First-principles data

Formula; Case; Functional; Remark; (+2/+1) charge transition level above the VBM of monolayer WSe₂ [eV]; (+2/0) charge transition level above the VBM of monolayer WSe₂ [eV]
an O vacancy near the interface of amorphous HfO2 on monolayer WSe2; 2.0 Å into the amorphous HfO2 from interface 1, at a site bonded to 3 Hf; HISS; "one site in one model; one charge is only metastable; the defect moves or rebonds away from this site; includes a wider rearrangement of the stack; a lower structure may be missing; the same calculation in HSE06 missed its lab check"; 2.15; 1.94